First-principles data

Formula  Symmetry  System  Functional  Remark  Result
HfRhPtZn  I-4m2  -  PBEsol  -  density of electronic states g(E) within roughly 0.2 eV on either side of the Fermi level 0.286 states/eV per atom; ⟨vF⟩ 7.314 10⁵ m/s
YAu  Cmcm  -  AM05  -  density of electronic states g(E) within roughly 0.2 eV on either side of the Fermi level 0.734 states/eV per atom; ⟨vF⟩ 3.723 10⁵ m/s
ordered AlP0.8Sb0.2  R3m, No. 160  +1.5% axial strain along [0001] at fixed cross-section  WC  -  density of electronic states g(E) within roughly 0.2 eV on either side of the Fermi level 0.045 states/eV per atom
AlB2  P6/mmm, No. 191  +3% [11-20] uniaxial strain  HSE12s  -  density of electronic states g(E) within roughly 0.2 eV on either side of the Fermi level 0.108 states/eV per atom; elastic strain energy 13.33 meV atom⁻¹; tension-positive uniaxial stress 16.70 GPa
ZrPdF6  R-3, No. 148  under 3 GPa  PBEsol+SOC  -  density of electronic states g(E) within roughly 0.2 eV on either side of the Fermi level 1.073 states/eV per atom
Co7Sn  Fm-3m  -  r²SCAN+SOC  doubtful  density of electronic states g(E) within roughly 0.2 eV on either side of the Fermi level 0.645 states/eV per atom
GaFeV2N  P4/mmm, No. 123  -  PBEsol+SOC  -  density of electronic states g(E) within roughly 0.2 eV on either side of the Fermi level 0.860 states/eV per atom; maximum spin magnetic moment on a single atom 1.689 Bohr magnetons; maximum absolute site-resolved orbital moment m_orb 0.069 Bohr magnetons
Ti2WSi2C5  R3m, No. 160  under 2.5 GPa  r2SCAN  -  density of electronic states g(E) within roughly 0.2 eV on either side of the Fermi level 0.322 states/eV per atom
Ga3BN3As  Cm, No. 8  under 9 GPa  HSE06  -  density of electronic states g(E) within roughly 0.2 eV on either side of the Fermi level 0.075 states/eV per atom
Ir2AlHf  Fm-3m, No. 225  -  HSE03  -  density of electronic states g(E) within roughly 0.2 eV on either side of the Fermi level 0.777 states/eV per atom; ⟨vF⟩ 3.777 10⁵ m/s
PtNi6Ge  P-6m2  spins ferromagnetic  LDA  -  density of electronic states g(E) within roughly 0.2 eV on either side of the Fermi level 1.627 states/eV per atom; spin polarization ratio near the Fermi energy -25.52 %; maximum spin magnetic moment on a single atom 0.215 Bohr magnetons
Mo2Si  I4/mcm, No. 140  -  r²SCAN+rVV10  -  density of electronic states g(E) within roughly 0.2 eV on either side of the Fermi level 0.698 states/eV per atom
Ca2Mg5Si3  P4mm  -  WC  -  density of electronic states g(E) within roughly 0.2 eV on either side of the Fermi level 0.284 states/eV per atom
Ga2MnS4  P-3m1, No. 164  -  LDA  not the ground state  density of electronic states g(E) within roughly 0.2 eV on either side of the Fermi level 0.267 states/eV per atom; spin polarization ratio near the Fermi energy 32.15 %; maximum spin magnetic moment on a single atom 4.038 Bohr magnetons
TiRhCu2  I4/mmm  -  r2SCAN  -  density of electronic states g(E) within roughly 0.2 eV on either side of the Fermi level 0.401 states/eV per atom; ⟨vF⟩ 3.952 10⁵ m/s
Al5Cu3PtIr  P4mm, No. 99  -  PBEsol  -  density of electronic states g(E) within roughly 0.2 eV on either side of the Fermi level 0.362 states/eV per atom
GaPd6Mg  P4/mmm, No. 123  -  PBEsol  -  density of electronic states g(E) within roughly 0.2 eV on either side of the Fermi level 0.982 states/eV per atom; isotropic shear modulus μ (Hill approximation) 44.46 GPa; aggregate Young's modulus Y (VRH) 122.6 GPa; single-crystal elastic constant C11 191.6 GPa; single-crystal elastic constant C12 153.1 GPa; single-crystal elastic constant C13 155.3 GPa
CrTiHf4  Amm2, No. 38  -  HSE06  -  density of electronic states g(E) within roughly 0.2 eV on either side of the Fermi level 0.822 states/eV per atom
Re2S2SeTe  -  2D sheet  LDA  -  density of electronic states g(E) within roughly 0.2 eV on either side of the Fermi level 0.315 states/eV per atom
PdY8  P-62m, No. 189  -  LDA  -  density of electronic states g(E) within roughly 0.2 eV on either side of the Fermi level 1.347 states/eV per atom
Zn2CdSTe2  C222, No. 21  +2% equibiaxial strain in (001), other strain components zero  MS-B86bl  -  density of electronic states g(E) within roughly 0.2 eV on either side of the Fermi level 0.011 states/eV per atom
AlMoN2  P-3m1  -  LAK  -  density of electronic states g(E) within roughly 0.2 eV on either side of the Fermi level 0.280 states/eV per atom; ⟨vF⟩ 6.360 10⁵ m/s
FeHfSb  P63mc, No. 186  -  HSE06  -  density of electronic states g(E) within roughly 0.2 eV on either side of the Fermi level 0.287 states/eV per atom; spin polarization ratio near the Fermi energy -23.48 %; maximum spin magnetic moment on a single atom 2.377 Bohr magnetons
Pt3SeS3Te2  P3m1, No. 156  -  rev-vdW-DF2  -  density of electronic states g(E) within roughly 0.2 eV on either side of the Fermi level 0.362 states/eV per atom